Calculated properties

When sulfur at the oxygen position in KZn₂BO₃Br₂ (#155) (substitution level 1/12) is calculated with DFT (LDA) (remark: doubtful: it includes the strain energy of another functional's geometry), the substitution energy E_sub is 2.99 eV.
When magnesium at the sodium position in NaLaOsH₆ (#216) (substitution level 1/8) is calculated with hybrid DFT (HSE06), the substitution energy E_sub is 1.62 eV.
When iridium at the silicon position in Hf₃Si₂ (#127) (substitution level 1/12) is calculated with DFT (PBEsol), the substitution energy E_sub is 1.06 eV.
We ran PET-OMat-S (machine-learned potential) on Ge substituting for Al in ScPtGaAl (Cmc21) (1 in 8) and found that its substitution energy E_sub is 0.36 eV.
When zirconium at the niobium position (site 3 of 3) in Nb₅Ru₆Pt (#12) (substitution level 1/10) is calculated with r2SCAN+SOC (remark: doubtful: it includes the strain energy of another functional's geometry), the substitution energy E_sub is -0.72 eV.
We ran DFT (r2SCAN) on Sn substituting for Nb in NbTe4 (C2/c) (1 in 6) (remark: doubtful: it includes the strain energy of another functional's geometry) and found that its substitution energy E_sub is 2.84 eV.
When Zr substituting for Pd in B2 PdCu (Pm-3m) (1 in 16) is calculated with r2SCAN+SOC (remark: doubtful: it includes the strain energy of another functional's geometry), the substitution energy E_sub is -1.55 eV.
We ran DFT (PBEsol) on tungsten at the silicon position (site 4 of 5) in 15R-silicon carbide (#160) (substitution level 1/35) and found that its substitution energy E_sub is 4.65 eV.
We ran hybrid DFT (HSE06) on zinc at the aluminum position (next to 6 Al, 1 Pt and 7 Rh) in Rh₅PtAl₆ (#12) (substitution level 1/18) (remark: doubtful: it includes the strain energy of another functional's geometry) and found that its substitution energy E_sub is 0.90 eV.
When Ta substituting for Ca (11-fold site) in Ca2AuGe2 (C2/m) (1 in 12) is calculated with MACE-MPA-0 (machine-learned potential), the substitution energy E_sub is 2.94 eV.
We ran r2SCAN+D3(BJ) on tellurium at the sulfur position in ScInS₂ (#194) (substitution level 1/16) (remark: doubtful: the cells may differ in a second way, such as a distortion that only some of them made, so their differences needn't come from the stated change) and found that its substitution energy E_sub is 1.33 eV.
When titanium at the tantalum position (site 2 of 2) in HfTaNbC₃ (#99) (substitution level 1/8) is calculated with PET-OMat-S (machine-learned potential), the substitution energy E_sub is -0.64 eV.
We ran PET-OMat-S+D3(BJ) (machine-learned potential) on arsenic at the selenium position (site 3 of 3) in ordered InSe₀.₇₅S₀.₂₅ (#186) (substitution level 1/18) and found that its substitution energy E_sub is 1.49 eV.
We ran hybrid DFT (HSE06) on C substituting for P in BeGePAs (Cc) (1 in 8) (remark: doubtful: it includes the strain energy of another functional's geometry) and found that its substitution energy E_sub is 2.93 eV.
We ran r2SCAN+rVV10 on bismuth at the selenium position (site 2 of 6) in HfPt₃Se₆Te₂ (#156) (substitution level 1/18) (remark: doubtful: it includes the strain energy of another functional's geometry) and found that its substitution energy E_sub is 0.61 eV.
We ran r2SCAN+rVV10 on gold at the tantalum position in LaTaO₄ (lanthanum tantalate) (#36) (substitution level 1/4) (remark: doubtful: it includes the strain energy of another functional's geometry) and found that its substitution energy E_sub is 11.90 eV.
We ran DFT (LDA) on tin at the arsenic position (site 1 of 2) in Ga₅N₂As₂Sb (#160) (substitution level 1/8) (remark: doubtful: it includes the strain energy of another functional's geometry) and found that its substitution energy E_sub is 1.47 eV.
We ran SG4 on Al substituting for Zn (next to 6 Ag and 2 Au) in AuAg5Zn6 (Cmmm) (1 in 18) (remark: doubtful: it includes the strain energy of another functional's geometry) and found that its substitution energy E_sub is -0.19 eV.
When S substituting for N (site 3 of 4) in Hf5Zr2C3N4 (Cm) (1 in 12) is calculated with r2SCAN+D3(BJ), the substitution energy E_sub is 1.88 eV.
We ran r2SCAN+D3(BJ) on Lu substituting for Ti in TiS3 (P21/m) (1 in 8) and found that its substitution energy E_sub is -0.24 eV.
When phosphorus at the sulfur position (site 2 of 3) in Sr₂ZnS₃ (#62) (substitution level 1/24) is calculated with hybrid DFT (HSE06), the substitution energy E_sub is 3.18 eV.
We ran DFT (r2SCAN) on S substituting for O in CuRh2O4 (I41/amd) (1 in 16) and found that its substitution energy E_sub is 1.06 eV.
We ran SevenNet-0 (machine-learned potential) on Cl substituting for Se (site 2 of 2) in Hg4S3Se (P3m1) (1 in 6) and found that its substitution energy E_sub is -0.87 eV.
When platinum at the aluminum position in H-phase Ti₂AlC (substitution level 1/8) is calculated with optB88-vdW (remark: doubtful: it includes the strain energy of another functional's geometry), the substitution energy E_sub is -0.25 eV.